When a C atom (in C12H14Y; bonded to 3 C and Y; one of 2 alike) of the adsorbed product of the step O-H* + Y(MeCp)3 → O-Y(MeCp)2* + MeCpH on α-cristobalite SiO2(101) with 4.9 single silanols per nm² (coverage 0.61 per nm²) is calculated with HSE06 ΔSCF on r2SCAN+rVV10 geometries (remark: not checked against measurements; the product may have lower forms), the core-level C 1s binding-energy shift (relative to C bonded to 3 C and Y in gaseous Y(MeCp)3) is -0.26 eV.
We ran r²SCAN on V_O in amorphous In-Si-O (In:Si = 5:1 at. ratio) (sample of 23 electron-trapping sites, Fermi energy at the conduction band edge) (remark: a learned potential made the glass; not checked against measurements) and found that its percentage of sites whose stable charge state is +2 is 91 % and its percentage of sites whose stable charge state is 0 is 9 %.
When F on O's site next to interstitial H in ZrSiO4 [I41/amd] (charge 0, C1 symmetry, local vibrational mode: the highest of 4, mainly a stretch of Si-H) is calculated with r²SCAN, the fraction of the mode's kinetic energy localized on the defect's H atom is 0.97, the mode KE fraction on one Si (1.46 Å from defect H) is 0.03 and the vibration angle of the defect's H atom with respect to the c-axis is 73 °.
We ran HISS on a Si dangling bond (backed by two C and one O) with added H near the interface of SiO2 on 3C-SiC(001) (0.8 Å into the 3C-SiC from interface 1) (remark: one site in one model; a lower structure may be missing; the same calculation in HSE06 missed its lab check) and found that its passivation reaction energy (negative if exothermic) exchanging atoms with H2 molecules (Fermi level at mid-gap of 3C-SiC) is -0.66 eV.
When an In atom (bonded to 5 O at 2.10 to 2.20 Å) in melt-quenched amorphous InGaZnO4 (quench rate 3 K/ps) (quenched structure 6, no defects) is calculated with HSE06 on r2SCAN geometries (remark: such values missed their lab check, which had only other elements; a learned potential made the glass), the C_Q(¹¹⁵In) is 171 MHz.
When an Al substitutional on Mg adjacent to a Ti substitutional on Mg in rock-salt magnesium oxide (charge 0, spin 3/2, about C2v symmetry, nucleus: Al with 6 O at 1.91 to 1.99 Å, part of the defect, 3.0 Å from the atom with the most spin) is calculated with HSE (remark: the isotropic part lacks core polarization), the ²⁷Al Fermi contact coupling A_iso is 22.3 MHz and the ²⁷Al anisotropic hyperfine constant b (A∥ = a + 2b) is 0.56 MHz.
When an O atom (bonded to 3 Ga and 1 Zn; to 2 Ga and 2 Zn without the defect; 3.82 Å from the defect) at an O vacancy (charge 0; the missing O was bonded to 2 Ga and 2 Zn; nearest metals Zn at 2.1 Å, Ga at 2.2 Å, Ga at 2.2 Å, Zn at 2.3 Å and Ga at 3.5 Å) in a-Ga-Zn-O (cation ratio Ga:Zn = 2:1) is calculated with r²SCAN (remark: not checked against measurements; a learned potential made the glass; with the core hole its sign may differ), the initial-state O 1s binding energy relative to the average for oxygen in the defect-free film is -0.58 eV and the defect-induced initial-state shift in the O 1s binding energy of the same atom is -0.31 eV.
When an O atom (bonded to 2 Ga and 2 Zn; 3.94 Å from the defect) at interstitial H (charge -1; as H on metal; nearest metals Ga at 1.6 Å, Zn at 2.1 Å, In at 2.8 Å, Zn at 3.0 Å and Zn at 3.2 Å) in In-Ga-Zn oxide (amorphous, 1:2:1 metal atomic ratio) is calculated with LAK on r2SCAN geometries (remark: such values missed their lab check; a learned potential made the glass; usually not the lowest form at this charge), the ¹⁷O quadrupole coupling constant (C_Q) is 1.50 MHz.
When the reaction Ni(CH3CH(CH2)CH3)(tmeda)Cl* → Ni(tmeda)Cl* + CH3CH(CH2)CH3* on Al-terminated NiAl(100) (tmeda: tetramethylethylenediamine) is calculated with rev-vdW-DF2 (remark: this method puts whole depositions too far uphill), the reaction energy at infinite separation of the adsorbed species is -3.24 eV.
When P21/c ZrO2 with C substituting on 3.12% of anion sites, charge-balanced by O vacancies at 3.12% site concentration (σ = 0, Zr32C2O60 supercell) is calculated with r2SCAN+rVV10, the average Bader charge of Zr is 2.64 e, the average Bader charge of O is -1.34 e and the average Bader charge of C is -1.91 e.
When an O atom (bonded to 2 In and 1 Ga; 2.80 Å from the defect) at an O vacancy (charge 0; the missing O was bonded to 1 In and 2 Ga; nearest metals Ga at 1.5 Å, Ga at 1.7 Å, In at 2.7 Å, Ga at 3.3 Å and Zn at 3.6 Å) in In-Ga-Zn oxide (amorphous, 3:2:1 metal atomic ratio) is calculated with r²SCAN (remark: such values missed their lab check; a learned potential made the glass), the ¹⁷O quadrupole coupling constant (C_Q) is 5.11 MHz and the asymmetry parameter η of the electric field gradient tensor is 0.28.
When the vapor-phase conversion of SnHCl and BH3 into SnH2 and BH2Cl by exchange of ligands is calculated with ωB97M-V//ωB97X-D3(BJ) (remark: not checked against measurements), the ΔH of reaction at 298 K is 34.6 kJ/mol, the ΔGr at 1 bar and 100 °C is 33.9 kJ/mol, the ΔGr at 1 bar and 200 °C is 33.8 kJ/mol, the ΔGr at 1 bar and 300 °C is 33.6 kJ/mol and the ΔGr at 1 bar and 400 °C is 33.5 kJ/mol.
When Mn_Co at the CoSi2(111) (Si-terminated)/bilayer-graphene coincidence interface (lowest-energy site, 1 solute per 1.10 nm², 3:7 surface-cell match, 10.9° rotation, graphene strained 0.1% and 0.1%) is calculated with r2SCAN+rVV10 (remark: an idealized interface, with no sites tried inside the graphene), the minimum Mn-Si distance from the solute is 2.39 Å, the net atomic charge of the Mn solute (Bader) is 0.19 e, the Hirshfeld magnetic moment of the Mn solute is 2.94 μ_B and the volume of the Voronoi polyhedron around the Mn solute is 15.8 Å³.
When an O atom (bonded to 1 In and 2 Ga at 1.82 to 2.22 Å) in amorphous In-Ga oxide (In:Ga = 1:1) (defect-free, quenched sample 6) is calculated with HSE06 on r2SCAN geometries (remark: such values missed their lab check; a learned potential made the glass), the ¹⁷O quadrupole coupling constant (C_Q) is 5.02 MHz.
We ran r2SCAN ΔSCF on a Hf atom (bonded to 7 O at 2.04 to 2.50 Å; bonded to the added O; 3.2 Å into the amorphous HfO2 from the electrode's outer plane) at interstitial O (1.4 Å outside the electrode's outer plane) in a stack of W(110)/a-HfO2/W(110) (+6.2 O/nm²) (remark: atoms' shifts narrowly missed their lab check; one small model of the interface; the stack has a lower, rebuilt form; a final state screened by an electron from the metal, up to 1 eV under the poorly screened one; the oxide's binding energies are probably too high) and found that its Hf 4f binding energy relative to gas-phase HfF4 (solid referenced to the Fermi level, gas to the vacuum level) is -7.98 eV.
When the product complex of the gas-phase ligand exchange WH2Cp2 + TiCl4 → WHCp2Cl + TiHCl3 (in the singlet electronic state) is calculated with ωB97X-D3(BJ), the W-H bond length (bond that breaks during the reaction) is 3.13 Å, the MBO(W–H) for the bond broken during the reaction is 0.04, the Ti-Cl bond length (bond that breaks during the reaction) is 2.48 Å, the MBO(Ti–Cl) for the bond broken during the reaction is 0.56, the d(W–Cl) for the bond formed by the reaction is 2.46 Å and the tungsten-chlorine bond order from Mayer analysis for the bond that the reaction forms is 0.63.